Calculated properties

We ran PBE on trigonal Al₃Ni₂Rh [P-3m1] and found that its C33 is 319.9 GPa, its C44 is 42.79 GPa, its directionally averaged bare plasma frequency is 6.143 eV, its Drude plasma frequency for light polarized in the basal plane is 6.052 eV, its c-axis Drude plasma frequency is 6.322 eV and its product of resistivity and electron mean free path, averaged over directions is 8.159 10⁻¹⁶ Ω m². We ran rVV10 on W3MoO8 [P-6m2] and found that its C33 is 67.53 GPa and its C44 is 11.86 GPa. When rhombohedral NiClI [R3m] is calculated with LDA, the C33 is 43.83 GPa and the C44 is 10.87 GPa. When trigonal SnHfS₃Se [P3m1] is calculated with rVV10, the C33 is 38.16 GPa and the C44 is 7.90 GPa. When WC-type niobium(III) nitride [P-6m2] is calculated with PBE+D3(BJ)-ATM, the C33 is 792.1 GPa and the C44 is 229.4 GPa. When YInO3 [R32] is calculated with r2SCAN+D3(BJ), the C33 is 202.7 GPa and the C44 is 65.04 GPa. When rhombohedral cesium trichlorogermanate (CsGeCl₃) [R3m] is calculated with PBEsol+D3 (remark: doubtful: this method may have relaxed the cell to another structure than the given one), the C33 is 42.54 GPa, the C44 is 22.09 GPa, the VRH Poisson's ratio is 0.230, the longitudinal sound speed in the polycrystalline material is 3.720 km/s, the transverse elastic wave velocity in the polycrystal is 2.204 km/s and the Debye temperature from elastic constants is 238.0 K. We ran revPBE+D3(BJ) on w-BN [P63mc] and found that its C33 is 1072 GPa, its C44 is 346.9 GPa, its VRH Poisson's ratio is 0.111, its Vickers hardness (empirical model) is 61.06 GPa, its longitudinal sound speed in the polycrystalline material is 16.16 km/s and its transverse elastic wave velocity in the polycrystal is 10.68 km/s. Experiment gives BN (P63mc) a Knoop hardness of 3400 kgf/mm² (wurtzite), a longitudinal speed of sound of 16000 m/s (wurtzite, orientational average, inelastic X-ray scattering) and a transverse speed of sound of 11450 m/s, or 11.45 km/s (wurtzite, orientational average, inelastic X-ray scattering). Experiment gives BN (cubic, F-43m) a Poisson's ratio of 0.15. When trigonal AlGaP₂ [P3m1] is calculated with r2SCAN, the C33 is 193.5 GPa, the C44 is 43.27 GPa, the VRH Poisson's ratio is 0.251, the Vickers hardness (empirical model) is 8.034 GPa, the longitudinal sound speed in the polycrystalline material is 7.042 km/s and the transverse elastic wave velocity in the polycrystal is 4.062 km/s. We ran r2SCAN on rhombohedral PtRbCsCl₃Br₃ [R3m] and found that its C33 is 24.33 GPa and its C44 is 6.52 GPa. When tetragonal ZrAl₂MgO₆ [P4/mmm] is calculated with PBEsol, the C33 is 375.1 GPa, the C44 is 99.14 GPa, the VRH Poisson's ratio is 0.257, the longitudinal sound speed in the polycrystalline material is 8.952 km/s, the transverse elastic wave velocity in the polycrystal is 5.120 km/s and the Debye temperature from elastic constants is 799.9 K. We ran PBEsol on hexagonal K₂Be₂AsBi [P-6m2] and found that its C33 is 48.23 GPa and its C44 is 15.60 GPa. We ran r2SCAN+rVV10 on hexagonal boron monophosphide (BP) [P-6m2] and found that its C33 is 25.28 GPa, its C44 is 5.24 GPa and its VRH Poisson's ratio is 0.230. Experimentally, BP (F-43m) has a Poisson's ratio of 0.19. When wurtzite CdSe [P63mc] is calculated with PBE, the C33 is 74.40 GPa, the C44 is 12.73 GPa, the VRH Poisson's ratio is 0.353, the longitudinal sound speed in the polycrystalline material is 3.498 km/s, the transverse elastic wave velocity in the polycrystal is 1.669 km/s and the Debye temperature from elastic constants is 179.7 K. Experimentally, CdSe (P63mc) has a C33 of 83.6 GPa (hexagonal), a C44 of 13.15 GPa (wurtzite, single crystal, 298 K, adiabatic), a Poisson's ratio of 0.37, a longitudinal speed of sound of 3.86 km/s (single crystal, 300 K, piezoelectrically active mode), a transverse speed of sound of 1.59 km/s and a Debye temperature of 180 K. We ran PBE+D3(BJ) on tetragonal ZnMg₄O₅ [I4/m] and found that its C33 is 282.8 GPa, its C44 is 130.7 GPa, its VRH Poisson's ratio is 0.210, its longitudinal sound speed in the polycrystalline material is 8.595 km/s, its transverse elastic wave velocity in the polycrystal is 5.205 km/s and its Debye temperature from elastic constants is 803.2 K. When trigonal Ge₃S₄Se₂ [P-3m1] is calculated with PBE+D3(BJ), the C33 is 34.65 GPa, the C44 is 10.86 GPa and the VRH Poisson's ratio is 0.260. We ran PBE on BaNbO2S [P4/mmm] and found that its C33 is 202.3 GPa, its C44 is 41.62 GPa, its VRH Poisson's ratio is 0.267, its longitudinal sound speed in the polycrystalline material is 6.145 km/s, its transverse elastic wave velocity in the polycrystal is 3.465 km/s and its Debye temperature from elastic constants is 442.2 K. When rhombohedral AsSbSe₂Te [R3m] is calculated with LDA, the C33 is 63.68 GPa, the C44 is 43.47 GPa and the VRH Poisson's ratio is 0.241. We ran PBEsol on tetragonal ZnCdSe₂ [P-4m2] and found that its C33 is 77.98 GPa, its C44 is 29.09 GPa, its VRH Poisson's ratio is 0.341, its longitudinal sound speed in the polycrystalline material is 3.946 km/s, its transverse elastic wave velocity in the polycrystal is 1.939 km/s and its Debye temperature from elastic constants is 221.6 K. We ran r2SCAN on wurtzite gallium monoarsenide and found that its C33 is 165.5 GPa, its C44 is 37.96 GPa, its VRH Poisson's ratio is 0.241, its Vickers hardness (empirical model) is 7.017 GPa, its longitudinal sound speed in the polycrystalline material is 5.094 km/s and its transverse elastic wave velocity in the polycrystal is 2.976 km/s. When GaAs (F-43m) is measured, the Poisson's ratio is 0.25, the microindentation hardness is 721 kgf/mm², the longitudinal speed of sound is 5.09 km/s (298 K) and the transverse speed of sound is 3.35 km/s (single crystal, 300 K, piezoelectrically active shear mode). We ran LDA on InGaSe2 [R3m] and found that its C33 is 33.47 GPa, its C44 is 10.92 GPa and its VRH Poisson's ratio is 0.253. We ran r2SCAN on tetragonal ZnCdSn₂O₄ [P4/mmm] and found that its C33 is 185.8 GPa, its C44 is 35.68 GPa, its VRH Poisson's ratio is 0.372, its longitudinal sound speed in the polycrystalline material is 4.916 km/s, its transverse elastic wave velocity in the polycrystal is 2.219 km/s and its Debye temperature from elastic constants is 309.2 K. We ran r2SCAN on tetragonal Th₂AsO₂I [P4mm] and found that its C33 is 28.07 GPa, its C44 is 26.53 GPa, its VRH Poisson's ratio is 0.177, its longitudinal sound speed in the polycrystalline material is 3.210 km/s, its transverse elastic wave velocity in the polycrystal is 2.010 km/s and its Debye temperature from elastic constants is 232.1 K. When Janus SnSSe [P3m1] is calculated with PBE+D3(BJ), the C33 is 31.48 GPa and the C44 is 10.88 GPa.